{"formula": "Sc5As4Se", "sg": "Immm", "xc": "rev-vdW-DF2", "calculated Eg [eV]": 0.00}
{"formula": "NpAu2Ge2", "sg": "Fmmm", "xc": "PBEsol", "remark": "not the ground state", "calculated Eg [eV]": 0.00}
{"formula": "Ta2MoMn", "sg": "P4/mmm", "case": "(110) surface, 6.6 Å film", "xc": "HSEsol", "calculated Eg [eV]": 0.00}
{"formula": "Y2ScN3", "sg": "P-3m1", "case": "(11-20) slab, 8.4-Å-thick slab", "xc": "HSEsol", "calculated Eg [eV]": 1.00}